compound  symmetry  system  method  remark  result  experiment
tetragonal CuO2Y2  I4/mmm  -  DFT-PBEsol  -  frequency of the lowest Γ-point optical mode (negative values denote imaginary frequencies) 67.98 cm^-1  -
MgPd3Ag2  P-3m1  -  DFT-r2SCAN  -  enthalpy of formation -0.3 eV per atom  -
monoclinic Br2ClNbO  C2  -  r²SCAN+D3(BJ)-ATM  -  low-frequency dielectric constant 7  -
tetragonal CoCuEuP2  I-4m2  -  MACE-MPA-0 (machine-learned potential)  -  bulk elastic modulus 87 GPa  -
CrB-type niobium monoboride  -  -  DFT-r2SCAN  -  electrical resistivity at 300 K 10 micro-ohm cm  resistivity = 64.5 μΩ cm (CrB type, 298 K)
orthorhombic Cu2MnS4Zr  Fmm2  -  BEEF-vdW  -  average volume per atom 21 Å^3/atom  -
tetragonal AuGa2Zr  P4/mmm  -  PET-MAD-S 1.6 (machine-learned potential)  -  C44 57.95 GPa; VRH Poisson's ratio 0.297; isotropic aggregate VP 3.988 km s⁻¹; transverse wave speed cT in a polycrystalline solid 2.144 km s⁻¹; Debye temperature ΘD from the average sound velocity 274.9 K  -
A15 Mo3Al  Pm-3n  -  DFT-r2SCAN  -  N(E) within ~0.4 eV of EF 0.418 states/eV per atom; highest zone-center phonon frequency of the computed cell 353.2 cm^-1  -
Hg2Cd4TeSSe4  Cm  -  PET-OMat-S (machine-learned potential)  -  bulk elastic modulus 42 GPa  -
monoclinic Bi2CaIn4  C2/m  -  DFT-r2SCAN  doubtful: this method may have relaxed the cell to another structure than the given one  N(E) within ~0.4 eV of EF 0.445 states/eV per atom  -
LaBiInS4Cl  Cm  -  r²SCAN+D3(BJ)-ATM  -  calculated band gap 2.0 eV  -
monoclinic MgSnN2 (magnesium tin nitride)  Cm  -  DFT (LDA)  doubtful: it includes the strain energy of another functional's geometry  enthalpy of formation -0.6 eV per atom  -
tetragonal AgAu2Zn  P4/mmm  P = 9 GPa  MS-B86bl  -  N(E) within ~0.2 eV of EF 0.277 states/eV per atom; avg. Fermi velocity vF 10.03 10⁵ m/s  -
rhombohedral Ba4ClFN2  R-3m  -  DFT-HSE06  -  electron effective mass 0.59 mₑ  -
tetragonal GeO4Pb  I-4m2  in the SnGeO4 lattice  DFT-r2SCAN  -  mean NN distance 1.887 Å; mean distance between the lead site and the 6 closest atoms 2.076 Å  -
orthorhombic CoNiRuW  Pmmm  +3% biaxial strain parallel to (001)  rev-vdW-DF2  -  net magnetic moment μ 0.1 μB per atom  -
tetragonal AgCu2Mg  P4/mmm  -  DFT-HSE06  -  calculated band gap 0.0 eV  -
monoclinic CuIrS2  P21/m  -  PET-OMat-S (machine-learned potential)  -  enthalpy of formation -0.3 eV per atom  -
monoclinic O6PbSnSr2  P21/c  P = 4 GPa  MACE-MPA-0 (machine-learned potential)  without LO-TO splitting  maximum zone-center phonon frequency (no LO-TO splitting) 666 cm^-1  -
rhombohedral BeHg3S3Te  R3m  -  DFT-PBEsol  -  average volume per atom 24 Å^3/atom  -
Zr3Co6Al2In  Immm  -  r²SCAN+rVV10  -  net magnetic moment μ 0.3 μB per atom  -
orthorhombic Al3Cu2Ir  Cmmm  -  DFT-HSE06  -  N(E) within ~0.2 eV of EF 0.188 states/eV per atom  -
L12 titanium trialuminide  -  -0.5% biaxial strain parallel to (001)  EAM (force field)  -  elastic strain energy 0.459 meV per atom; avg. in-plane stress (+ = tension) -0.897 GPa  -
trigonal Co2Ge2TiZn  P-3m1  -  MACE-MPA-0 (machine-learned potential)  -  GH 40.75 GPa; Young's modulus (Voigt–Reuss–Hill average) 111.7 GPa; C11 269.9 GPa; C12 134.6 GPa; C13 125.0 GPa; C33 128.4 GPa  -